Simulation summary

I4/mmm TiAl3(101) on P63mc InN(0001)B, fit 2
functional: r²SCAN+rVV10
remark: this method failed a lab check: work of separation
ideal work of separation: 3.75 J/m2

a-HfO2–AlY interface
functional: DFT-r2SCAN
remark: a learned potential made the glass
Φ_m,vac (separated metal slab): 2.99 eV
work of separation with slabs frozen at the interface geometry: 2.86 J/m2

I4/mmm In(110) on C2/c CaAl4O7(11-1)
functional: r²SCAN+rVV10 with HSE06 band edges
remark: this method failed a lab check: a barrier's change between two metals on one substrate
n-type barrier height: 2.03 eV
p-type barrier height: 3.85 eV

In0.4375Ga0.5625As/In0.5Al0.3125Ga0.1875P on GaAs(001)
functional: HSE06 + SOC
CBO (In0.5Al0.3125Ga0.1875P − In0.4375Ga0.5625As): 0.592 eV
VBO (In0.4375Ga0.5625As − In0.5Al0.3125Ga0.1875P): 0.822 eV
computed energy gap of In0.4375Ga0.5625As: 0.784 eV
computed energy gap of In0.5Al0.3125Ga0.1875P: 2.20 eV

hexagonal K3P(10-10) with an orthorhombic AlGaN2(100) [wurtzite (11-20)] overlayer
functional: r²SCAN+rVV10
ideal work of separation: 0.747 J/m2
shortest interfacial contact distance: 2.44 Å
interface dipole: 2.21 eV

cubic Co2FeAl(100)/orthorhombic CaSnO3(010) Schottky contact, fit 2
functional: r²SCAN+rVV10 with HSE06 band edges
remark: this method failed a lab check: a barrier's change between two metals on one substrate
n-type barrier height: 1.04 eV
p-type barrier height: 3.17 eV

cubic ZnGa2O4(111)/orthorhombic Zn2SnO4(011) [spinel (111)] heterojunction, fit 2
functional: r²SCAN+rVV10 with HSE06 band edges
VBO (ZnGa2O4 − Zn2SnO4): 0.633 eV
CBO (ZnGa2O4 − Zn2SnO4): 2.24 eV

hexagonal PtSn(10-10)/cubic LiF(100) Schottky contact
functional: r²SCAN+rVV10 with HSE06 band edges
remark: this method failed a lab check: a barrier's change between two metals on one substrate
n-type barrier height: 5.95 eV
p-type barrier height: 5.90 eV